Simulation summary

monoclinic HfO2(001) on amorphous SiO2, O atom (bonded to 1 Si at 1.59 Å and 1 Hf at 1.99 Å with an angle of 130°; bonded to the added Hf; 1.9 Å into the amorphous SiO2 from the interface) at interstitial Hf (charge +4; 1.4 Å into the amorphous SiO2 from the interface) in a stack
functional: HSE06 hybrid DFT
remark: one small model of the interface; includes a wider rearrangement of the stack; atoms move off their sites
ground-state intrinsic atomic orbital charge q_IAO of O: -0.85 e

elementary step SiI3N(C(CH3)(NCH3))(CH3)* → SiI2N(C(CH3)(NCH3))(CH3)* + I* on CoSi(100) with mixed Co/Si termination
functional: harmonic transition-state theory on r2SCAN+rVV10//rev-vdW-DF2
remark: the same calculation in rev-vdW-DF2 missed its lab check on barriers; the saddle is mainly another motion than the bond's breaking; the slab's lower magnetic state isn't used
log10 of the reverse reaction rate per site in s⁻¹ at unit coverages and 300 °C: -6.1
log10 of the reactive uptake coefficient per gas-surface collision at T = 300 °C: 0.0

polar orthorhombic (Pca21) Hf0.5Zr0.5O2 with Sc on 6.25% of the cation sites and compensating vacancies on 1.56% of the O sites, (001) film at +2% biaxial strain, one quasi-random Hf15Zr15Sc2O63 cell, uniform polarization reversal with oxygen crossing the cation planes, through Pbcm
functional: DFT-LDA
remark: the same calculation in r2SCAN+rVV10 missed its lab check; real films switch at far lower fields
intrinsic coercive field from the maximum slope of the switching path, forward: 16.3 MV/cm
intrinsic Ec from the steepest slope of the path (backward): 16.0 MV/cm

gaseous Hf(OtBu)2, name: bis(tert-butoxo)hafnium
functional: r2SCAN-D4//ωB97X-D3(BJ)
remark: not checked against measurements
ionization energy without geometry relaxation: 5.97 eV
adiabatic ionisation energy: 5.48 eV
EA (adiabatic): 0.48 eV
negative-ion vertical detachment energy: 0.84 eV

IrSi(011) surface step from IrCl3* + SiH3* to IrCl2* + SiH3Cl* (terminating layer Si, crystal axes b < a < c)
functional: r2SCAN+rVV10//rev-vdW-DF2
remark: the same calculation in rev-vdW-DF2 missed its lab check; a bond is so stretched that an adsorbate may be little more than its pieces; the path may rise further; the path may not begin at the reactant's pose; only an estimate, as no saddle converged; the top lies below the separated reactants or products
ETS − EIS, with the reactants adsorbed separately as the initial state: -0.17 eV

α-cristobalite SiO2(101) with 4.9 single silanols per nm², reaction O-HfBr3* + H → O-HfBr2* + HBr (ligand's removal by a hydrogen atom; following O-H* + HfBr4 → O-HfBr3* + HBr; the grafted Hf is bonded to one O and one OH of the surface), 1.63 nm² cell
functional: transition-state theory on r2SCAN+rVV10
remark: not checked against measurements; a lower path may exist; the products lie above the transition state
log10 of the number of barrier crossings per second per free site from the gas at 1 Torr, 100 °C: -3.0
log10 of the number of barrier crossings per second per free site from the gas at 1 Torr, 200 °C: -1.3
log10 of the number of barrier crossings per second per free site from the gas at 1 Torr, 300 °C: -0.2
log10 of the number of barrier crossings per second per free site from the gas at 1 Torr, 400 °C: 0.5

uncharged 180° domain wall in an NbOI2-type monolayer of NbOI2, at +2% strain along the metal-oxygen chain axis with the other axis held, started within a pair of chains, two walls per 4 cells
functional: DFT-LDA
remark: not checked against measurements; the wall may be at a saddle, and functionals differ widely
wall line energy γDW (negative values indicate a preference for stripes): 0.45 meV/Å
wall width (from the steepest gradient between rows): 3.2 Å
polar displacement ratio u_max/u0 (peak between walls over uniform layer): 0.99

monoclinic P21/c HfO2 with 3.12% cation-site Mg doping and 1.56% of O sites vacant for charge compensation, in-plane cell vectors of the polar phase's (111) plane scaled by -3% biaxial strain, own orientation of lowest energy, one special quasi-random Hf31MgO63 cell
functional: r2SCAN+rVV10
remark: not checked against measurements; the monoclinic phase is strongly distorted
film energy relative to the polar orthorhombic phase (Pca2_1) film: -11.4 meV per formula unit

HfCp2Me2 adsorbed on amorphous Si3N4 with 4.3 NH2 and 4.3 NH per nm², associative (non-dissociative) adsorption at 0.86 nm⁻²
functional: ωB97M-V//r2SCAN+rVV10
remark: not checked against measurements; one small patch, and a learned potential made the glass; the surface is metastable, as it has a lower form
electronic adsorption energy ΔE_ads, exothermic negative: -0.98 eV

free-standing pristine monolayer 1H-MoS2
functional: r2SCAN+rVV10
in-plane lattice constant: 3.176 Å

AlCl* + H* → Al* + HCl* on the Mo(110) surface
functional: RPBE//rev-vdW-DF2
remark: a lower path, on which other bonds change too, may exist; a much lower path may exist
ETS − EIS, with the reactants adsorbed separately as the initial state: 3.52 eV

gas-phase silylation Si(CH3)3(N(CH3)2) + Si2H6 → CH3N(CH3)Si(CH3)2SiH3 + SiH3CH3
functional: PW6B95-D3(BJ)//ωB97X-D3(BJ)
remark: not checked against measurements
enthalpy of reaction at 298 K: 8.6 kJ/mol

CH2 adsorption on Si(100)-2×1 with a single Cl on each atom of every dimer, associative (non-dissociative) adsorption at 0.85 nm⁻²
functional: RPBE-D3//r2SCAN+rVV10
remark: not checked against measurements; distant slab atoms move, so it may depend on the cell's size; at best metastable, as a reacted form is lower in r2SCAN+rVV10
electronic adsorption energy ΔE_ads, exothermic negative: -1.69 eV

the aqueous equilibrium [Bi(H2O)8]³⁺ + C2H3O2⁻ ⇌ [Bi(C2H3O2)(H2O)6]²⁺ + 2 H2O, ligand, in any protonation state: acetate
functional: ωB97M-V/SMD//B3LYP-D4 with no outer waters
remark: this method missed its lab check; the method's mean absolute error on like measurements is 8.1 log units
decadic logarithm of the complexation constant at 25 °C: 12.3
standard Gibbs energy of reaction (ΔrG°) at 25 °C: -70.1 kJ/mol

a-InZnO (In:Zn = 1:1), O atom (neighbours Zn at 1.91 Å (which has 4 O), Zn at 1.93 Å (3 O), In at 2.19 Å (5 O), In at 2.41 Å (6 O); 3.43 Å from the defect) at an O vacancy (charge +2; the missing O was bonded to 2 In and 1 Zn; nearest metals In at 2.0 Å, In at 2.1 Å, Zn at 2.8 Å, Zn at 3.3 Å and Zn at 3.5 Å)
functional: r2SCAN ΔSCF
remark: not checked against measurements; a learned potential made the glass; without the cell's charged background, about 0.2 eV higher per unit of positive charge
XPS chemical shift ΔEb of the O 1s level relative to its mean in the defect-free film: 0.44 eV

CH2CHOH* → CH2COH* + H* on Ir(111)
functional: harmonic transition-state theory on rev-vdW-DF2
remark: this method missed its lab check on barriers
log10(k1/s⁻¹), forward step, T = 200 °C: 9.5
log10(k1/s⁻¹), forward step, T = 300 °C: 10.1
log10(k1/s⁻¹), forward step, T = 400 °C: 10.6
log10 of the reverse reaction rate per site in s⁻¹ at unit coverages and 300 °C: 5.2
log10 of the reactive uptake coefficient per gas-surface collision at T = 300 °C: 0.0

wurtzite-type Al0.67Sc0.33N(0001) capacitor with C-terminated TiC(111) electrodes at zero bias, 8 cation monolayers, zigzag-chain minority-cation order, rs-TiC epitaxially strained to the film, single-domain state
functional: r2SCAN+rVV10
remark: not checked against measurements; the electrode is strained by up to 7.1%; an electrode reconstructed; an interface reacted
perpendicular strain ε⊥ at the centre of the film, measured from bulk with the same in-plane lattice: -0.7 %

gas-phase dissociation 1,3-C4F6 → C2F3 + C2F3, parent molecule: hexafluoro-1,3-butadiene
functional: CCSD(T)//ωB97X-D3(BJ)
remark: not checked against measurements
BDE(0 K): 5.44 eV

gas-phase reaction Si(NMe2)3(Me-amd) → Si(NMe2)3 + Me-amd, Me-amd: N,N'-dimethylacetamidinato
functional: PBE0-D3(BJ)
closest Si···N distance to the leaving ligand in the undissociated reactant: 1.751 Å
maximum Si–N bond distance to the dissociating ligand in the undissociated reactant: 3.955 Å
Wiberg-Mayer bond order to the leaving group (total): 0.79
relaxed force constant of the bond that breaks: 362 N/m
Bader charge of the leaving ligand in the reactant: -0.80 e
electronic dissociation energy to unrelaxed fragments: 428 kJ/mol

wurtzite ZnO in P63mc, Si on Zn's site, charge +2, atom: O with 1 Si at 1.66 Å and 3 Zn at 2.14 to 2.15 Å, 1.7 Å from the defect
functional: HSE06 ΔSCF on r2SCAN geometries
remark: such values missed their lab check
O 1s core-level shift relative to the perfect crystal: 2.18 eV

m-Hf0.5Zr0.5O2 (011) slab in vacuum (P21/c, 8 cation layers), Hf and Zr planes interleaved one by one, -3% applied biaxial strain, both faces bare
functional: one-shot HSE06 on r2SCAN+rVV10 orbitals and geometries
remark: not checked against measurements; the k-mesh can miss a band edge
EA (bulk band edge, higher-vacuum-level surface): 2.64 eV
electron affinity (EA) based on the bulk conduction band edge, on the side where the vacuum level is lower: 2.55 eV

InGaZnO4 (amorphous, quench rate = 3 K/ps), O atom (bonded to 1 In and 3 Zn; 3.36 Å from the defect) at an O vacancy holding two H (charge +2; as one H on metal and a hydroxyl; the missing O was bonded to 3 In and 1 Zn; nearest metals In at 2.1 Å, In at 2.1 Å, In at 2.6 Å, Zn at 2.7 Å and Ga at 3.2 Å)
functional: r2SCAN meta-GGA
remark: not checked against measurements; a learned potential made the glass; without the cell's charged background, about 0.2 eV higher per unit of positive charge; with the core hole its sign may differ
initial-state O 1s core-level binding energy shift relative to the O average in the defect-free film: 0.26 eV
initial-state contribution to the O 1s binding energy shift, referenced to the same atom with no defect present: 0.31 eV

the reaction TiCl2* → TiCl* + Cl* on Si/Ti-terminated C54-TiSi2(131) (axes a < b < c)
functional: RPBE//rev-vdW-DF2
remark: this method puts whole depositions too far uphill
reaction energy for separately adsorbed reactants and products: 0.79 eV

bare W(110), C atom (in C2H5; bonded to 2 H and C, and to 3 W of the surface; one of 2 alike) of reacted AlEt3 (split into C2H5Al (on W) and 2 × C2H5 (on W)), coverage 0.88 per nm²
functional: r2SCAN ΔSCF on r2SCAN+rVV10 geometries
remark: not checked against measurements; other products may be lower
core-level C 1s binding-energy shift (relative to C bonded to 2 H, C and Al in gaseous AlEt3, after adding the adsorbate-free surface's work function): 0.53 eV
initial-state part of the C 1s shift (relative to C bonded to 2 H, C and Al in gaseous AlEt3, after adding the adsorbate-free surface's work function): 3.60 eV
final-state (screening) part of the C 1s shift (relative to C bonded to 2 H, C and Al in gaseous AlEt3, after adding the adsorbate-free surface's work function): -3.07 eV